Calculated properties

Within HSE06, Cu2ZnSnO4 (#1) is found to have a calculated band gap E_g of 1.7 eV.
Rb2K2ZnP2 (#166) (+3.6% uniaxial strain along [1-100], other dimensions held) was studied in HSE06, where its calculated band gap E_g equals 1.4 eV.
Within LDA, nevskite (BiSe) (+3% shear strain between [11-20] and [0001]) is found to have a calculated band gap E_g of 0.0 eV.
Within HSE06, Mg2YAsO6 (#146) is found to have a calculated band gap E_g of 5.7 eV.
tialite (Al2TiO5) (+2% uniaxial strain along [001], other dimensions held) was studied in vdW-DF2, where its calculated band gap E_g equals 3.1 eV.
Zr3NiGe2Si2 (#25) (at 20 GPa) was studied in vdW-DF2, where its calculated band gap E_g equals 0.0 eV.
KAlSe2 (I-42d) (at 4 GPa) was studied in GW (G0W0@r2SCAN), where its calculated band gap E_g equals 4.5 eV.
Within GW (G0W0@PBE), GeSnO4 (#5) (at 7.5 GPa) is found to have a calculated band gap E_g of 3.1 eV.
Within PBEsol+DMFT, Mn2Cu9Sb (P4/mmm) is found to have a calculated band gap E_g of 0.0 eV.
CsAsCl6 (#216) (on the lattice of CsVCl6) was studied in WC, where its calculated band gap E_g equals 1.2 eV.
Within HSE06, SiSeS (#127) is found to have a calculated band gap E_g of 0.0 eV.
Ti2Ir2In (#127) was studied in PBEsol, where its calculated band gap E_g equals 0.0 eV.